{"formula": "CuRhO2", "sg": "P63/mmc", "xc": "r²SCAN+U", "κ_L along a at 300 K (BTE, r2SCAN+U) [W/mK]": 75.55, "r2SCAN+U phonon thermal conductivity in the b direction at 300 K from the Boltzmann transport equation [W/mK]": 75.55, "phonon thermal conductivity in the c direction at 300 K from the BTE with r2SCAN+U force constants [W/mK]": 62.26, "lattice thermal conductivity along the most conductive direction at 300 K (BTE, r2SCAN+U) [W/mK]": 75.55, "MFP above which phonons contribute half of κ_L at 300 K from the Boltzmann transport equation with r²SCAN+U [nm]": 97.9, "average lattice thermal conductivity of the isotopically pure crystal at 300 K (BTE, r2SCAN+U) [W/mK]": 74.02}
{"formula": "Ta2V4O9", "sg": "P-1", "xc": "r²SCAN+U", "remark": "without scattering by spins", "κ_L along a at 300 K (BTE, r2SCAN+U) [W/mK]": 11.21, "r2SCAN+U phonon thermal conductivity in the b direction at 300 K from the Boltzmann transport equation [W/mK]": 12.23, "phonon thermal conductivity in the c direction at 300 K from the BTE with r2SCAN+U force constants [W/mK]": 11.39, "lattice thermal conductivity along the most conductive direction at 300 K (BTE, r2SCAN+U) [W/mK]": 13.93, "average lattice thermal conductivity of the isotopically pure crystal at 300 K (BTE, r2SCAN+U) [W/mK]": 11.83}
{"formula": "CuZn2(AsO4)2", "sg": "P-1", "xc": "r²SCAN+U", "remark": "without scattering by spins", "κ_L along a at 300 K (BTE, r2SCAN+U) [W/mK]": 7.30, "r2SCAN+U phonon thermal conductivity in the b direction at 300 K from the Boltzmann transport equation [W/mK]": 6.07, "phonon thermal conductivity in the c direction at 300 K from the BTE with r2SCAN+U force constants [W/mK]": 4.53, "lattice thermal conductivity along the most conductive direction at 300 K (BTE, r2SCAN+U) [W/mK]": 7.60, "average lattice thermal conductivity of the isotopically pure crystal at 300 K (BTE, r2SCAN+U) [W/mK]": 5.84}
{"formula": "perovskite CuSeO3", "sg": "Pnma", "xc": "r²SCAN+U", "remark": "without scattering by spins", "κ_L along a at 300 K (BTE, r2SCAN+U) [W/mK]": 4.60, "r2SCAN+U phonon thermal conductivity in the b direction at 300 K from the Boltzmann transport equation [W/mK]": 6.11, "phonon thermal conductivity in the c direction at 300 K from the BTE with r2SCAN+U force constants [W/mK]": 4.11, "lattice thermal conductivity along the most conductive direction at 300 K (BTE, r2SCAN+U) [W/mK]": 6.11, "average lattice thermal conductivity of the isotopically pure crystal at 300 K (BTE, r2SCAN+U) [W/mK]": 5.01}
{"formula": "BaCuAs2O7", "sg": "P21/c", "xc": "r²SCAN+U", "remark": "without scattering by spins", "κ_L along a at 300 K (BTE, r2SCAN+U) [W/mK]": 1.35, "r2SCAN+U phonon thermal conductivity in the b direction at 300 K from the Boltzmann transport equation [W/mK]": 2.35, "phonon thermal conductivity in the c direction at 300 K from the BTE with r2SCAN+U force constants [W/mK]": 2.22, "lattice thermal conductivity along the most conductive direction at 300 K (BTE, r2SCAN+U) [W/mK]": 2.35, "average lattice thermal conductivity of the isotopically pure crystal at 300 K (BTE, r2SCAN+U) [W/mK]": 1.89}
{"formula": "Ca2CuO3", "sg": "Immm", "xc": "r²SCAN+U", "remark": "without scattering by spins", "κ_L along a at 300 K (BTE, r2SCAN+U) [W/mK]": 8.74, "r2SCAN+U phonon thermal conductivity in the b direction at 300 K from the Boltzmann transport equation [W/mK]": 11.34, "phonon thermal conductivity in the c direction at 300 K from the BTE with r2SCAN+U force constants [W/mK]": 9.04, "lattice thermal conductivity along the most conductive direction at 300 K (BTE, r2SCAN+U) [W/mK]": 11.34, "average lattice thermal conductivity of the isotopically pure crystal at 300 K (BTE, r2SCAN+U) [W/mK]": 9.83}
{"formula": "V2BrClF4", "sg": "P2/m", "xc": "r²SCAN+U+rVV10", "remark": "without scattering by spins", "κ_L along a at 300 K (BTE, r2SCAN+U) [W/mK]": 2.18, "r2SCAN+U phonon thermal conductivity in the b direction at 300 K from the Boltzmann transport equation [W/mK]": 4.73, "phonon thermal conductivity in the c direction at 300 K from the BTE with r2SCAN+U force constants [W/mK]": 2.58, "average lattice thermal conductivity of the isotopically pure crystal at 300 K (BTE, r2SCAN+U) [W/mK]": 3.17, "largest eigenvalue of the κ_lat tensor (r2SCAN+U+vdW, T = 300 K) [W/mK]": 4.7}
{"formula": "Cu2Sc2Ge4O13", "sg": "P21/m", "xc": "r²SCAN+U", "remark": "without scattering by spins", "κ_L along a at 300 K (BTE, r2SCAN+U) [W/mK]": 2.94, "r2SCAN+U phonon thermal conductivity in the b direction at 300 K from the Boltzmann transport equation [W/mK]": 3.03, "phonon thermal conductivity in the c direction at 300 K from the BTE with r2SCAN+U force constants [W/mK]": 3.83, "lattice thermal conductivity along the most conductive direction at 300 K (BTE, r2SCAN+U) [W/mK]": 3.83, "average lattice thermal conductivity of the isotopically pure crystal at 300 K (BTE, r2SCAN+U) [W/mK]": 3.28}
{"formula": "CuBe4O4F", "sg": "P3m1", "xc": "r²SCAN+U", "κ_L along a at 300 K (BTE, r2SCAN+U) [W/mK]": 130.50, "r2SCAN+U phonon thermal conductivity in the b direction at 300 K from the Boltzmann transport equation [W/mK]": 130.50, "phonon thermal conductivity in the c direction at 300 K from the BTE with r2SCAN+U force constants [W/mK]": 35.15, "lattice thermal conductivity along the most conductive direction at 300 K (BTE, r2SCAN+U) [W/mK]": 130.50, "MFP above which phonons contribute half of κ_L at 300 K from the Boltzmann transport equation with r²SCAN+U [nm]": 56.5, "average lattice thermal conductivity of the isotopically pure crystal at 300 K (BTE, r2SCAN+U) [W/mK]": 102.14}
{"formula": "double perovskite Ba2MnWO6", "sg": "Fm-3m", "xc": "r²SCAN+U", "remark": "without scattering by spins", "κ_L along a at 300 K (BTE, r2SCAN+U) [W/mK]": 4.31, "r2SCAN+U phonon thermal conductivity in the b direction at 300 K from the Boltzmann transport equation [W/mK]": 4.31, "phonon thermal conductivity in the c direction at 300 K from the BTE with r2SCAN+U force constants [W/mK]": 4.31, "lattice thermal conductivity along the most conductive direction at 300 K (BTE, r2SCAN+U) [W/mK]": 4.31, "average lattice thermal conductivity of the isotopically pure crystal at 300 K (BTE, r2SCAN+U) [W/mK]": 4.32}
{"formula": "Cu3MoO6", "sg": "P1", "xc": "r²SCAN+U", "remark": "without scattering by spins", "κ_L along a at 300 K (BTE, r2SCAN+U) [W/mK]": 3.42, "r2SCAN+U phonon thermal conductivity in the b direction at 300 K from the Boltzmann transport equation [W/mK]": 3.06, "phonon thermal conductivity in the c direction at 300 K from the BTE with r2SCAN+U force constants [W/mK]": 3.01, "lattice thermal conductivity along the most conductive direction at 300 K (BTE, r2SCAN+U) [W/mK]": 3.99, "average lattice thermal conductivity of the isotopically pure crystal at 300 K (BTE, r2SCAN+U) [W/mK]": 2.70}
{"formula": "PtVO4", "sg": "P-421m", "xc": "r²SCAN+U", "remark": "without scattering by spins", "κ_L along a at 300 K (BTE, r2SCAN+U) [W/mK]": 24.64, "r2SCAN+U phonon thermal conductivity in the b direction at 300 K from the Boltzmann transport equation [W/mK]": 24.64, "phonon thermal conductivity in the c direction at 300 K from the BTE with r2SCAN+U force constants [W/mK]": 33.33, "lattice thermal conductivity along the most conductive direction at 300 K (BTE, r2SCAN+U) [W/mK]": 33.33, "average lattice thermal conductivity of the isotopically pure crystal at 300 K (BTE, r2SCAN+U) [W/mK]": 27.68}